First-principles data

the gas-phase dissociative electron attachment e⁻ + CrO(OH) → Cr(OH) + O⁻ was studied in PBE0-D3(BJ)//ωB97X-D3(BJ) (remark: not checked against measurements), where its thermochemical threshold energy at 0 K equals 3.68 eV.
the reaction CH3NH* → CH2NH* + H* on Si-terminated Mo3Si(110) was studied in RPBE//rev-vdW-DF2 (remark: not checked against measurements), where its reaction energy (each species adsorbed separately) equals 0.84 eV.
ε-CoSi (r2SCAN structure) was studied in GGA-PBEsol, where its ballistic conductance per area (across the (001) plane) equals 0.0742 ×10¹⁵ S/m², its ballistic conductance per area (across the (110) plane) equals 0.0749 ×10¹⁵ S/m² and its ballistic conductance per area (across the (111) plane) equals 0.0767 ×10¹⁵ S/m².
Within PBE0-D3(BJ)//ωB97X-D3(BJ), the unimolecular decomposition of YCl2Br(g) to YClBr(g) and Cl(g) (remark: not checked against measurements) is found to have a bond dissociation energy at 0 K of 5.24 eV.